{"compound": "bare Cu2O(111) surface", "system": "surface Cu atom (bonded to O, and to O of the adsorbate; 0.5 Å below the adsorbate-free surface's top heavy atom; one of 2 alike) beside reacted 2,2,6,6-tetramethyl-3,5-heptanedione (enol) (split into C11H19O2 (on Cu) and H (on O)), θ = 0.81 nm⁻²", "method": "r2SCAN ΔSCF on r2SCAN+rVV10 geometries", "remark": "its lab check passed, but had no case like this; another termination may be more stable; the surface is metastable, as it has a lower form; includes a rearrangement of the slab; other products may be lower; less sure for a transition metal in a compound", "XPS chemical shift of Cu 2p3/2 from the substrate component [eV]": 0.21, "initial-state Cu 2p3/2 chemical shift referenced to the substrate signal [eV]": -0.29, "core-hole screening contribution to the Cu 2p3/2 BE shift relative to the substrate signal [eV]": 0.50}
{"compound": "clean Ir(111)", "system": "Cu atom (in C5H7CuO2; bonded to 2 O, and to 3 Ir of the surface) of the adsorbed product of the step Cu(acac)2 → Cu(acac)* + acac*, θ = 0.98 nm⁻²", "method": "RPBE ΔSCF on r2SCAN+rVV10 geometries", "remark": "not checked against measurements; the product may have lower forms; less sure for a transition metal in a compound", "core-level Cu 2p3/2 binding-energy shift (relative to Cu bonded to 2 O and 2 C in gaseous Cu(hfac)(vtms), after adding the adsorbate-free surface's work function) [eV]": -2.48}